Calculations on B3P2Sb (space group Imm2) (at 6 GPa) with PBEsol (remark: without LO-TO splitting) yield a highest zone-center phonon frequency of 830 cm-1. With r2SCAN, we obtain for CaO<sub>4</sub>Zn<sub>3</sub> (space group P-43m, no. 215) (remark: without LO-TO splitting) a highest zone-center phonon frequency of 522 cm-1. Calculations on ILaO<sub>4</sub>Sb<sub>2</sub> (space group P4/mmm, no. 123) with HSE06 (remark: without LO-TO splitting) yield a highest zone-center phonon frequency of 528 cm-1. Calculations on PbZn3Se2Te2 (space group R3m) with r2SCAN (remark: without LO-TO splitting) yield a highest zone-center phonon frequency of 200 cm-1. Calculations on NbO<sub>4</sub>Sc (space group Cmc2<sub>1</sub>, no. 36) with HSE06 (remark: without LO-TO splitting) yield a highest zone-center phonon frequency of 980 cm-1. With PET-OMat-S (machine-learned potential), we obtain for Ga<sub>4</sub>HfW (space group F-43m, no. 216) (remark: without LO-TO splitting) a highest zone-center phonon frequency of 327 cm-1. Calculations on Pb<sub>6</sub>Se<sub>7</sub>Sn (space group I4/mmm, no. 139) with r2SCAN (remark: without LO-TO splitting) yield a highest zone-center phonon frequency of 152 cm-1. With PBEsol, we obtain for Cd<sub>2</sub>Hg<sub>2</sub>Se<sub>5</sub>Zn (space group Cm, no. 8) (on the lattice of Cd2Hg2ZnS5) (remark: without LO-TO splitting) a highest zone-center phonon frequency of 266 cm-1. Calculations on L12 Rh<sub>3</sub>Ta (space group Pm-3m, no. 221) (+2.4% uniaxial strain along [001], other dimensions held) with HISS+SOC (remark: without LO-TO splitting) yield a highest zone-center phonon frequency of 247 cm-1. Calculations on Al<sub>2</sub>GaInSb<sub>4</sub> (space group P-42m, no. 111) with PBEsol (remark: without LO-TO splitting) yield a highest zone-center phonon frequency of 314 cm-1. With r2SCAN, we obtain for ZnCd4S2Se3 (space group R3m) (-1% biaxial strain in the (0001) plane) (remark: without LO-TO splitting) a highest zone-center phonon frequency of 299 cm-1. With rev-vdW-DF2, we obtain for AgBO<sub>2</sub> (space group I-42d, no. 122) (remark: without LO-TO splitting) a highest zone-center phonon frequency of 935 cm-1. With vdW-DF2, we obtain for MgNa<sub>2</sub>SiTe<sub>4</sub> (space group I-42m, no. 121) (remark: without LO-TO splitting) a highest zone-center phonon frequency of 320 cm-1. Calculations on AuBaCa<sub>2</sub>La (space group P4/mmm, no. 123) with PBEsol (remark: without LO-TO splitting) yield a highest zone-center phonon frequency of 200 cm-1. Calculations on CGeSnV (space group Cc, no. 9) (at 5 GPa) with r2SCAN (remark: without LO-TO splitting) yield a highest zone-center phonon frequency of 622 cm-1. Calculations on Ga<sub>2</sub>RhRu (space group P4/mmm, no. 123) with PBEsol (remark: without LO-TO splitting) yield a highest zone-center phonon frequency of 262 cm-1.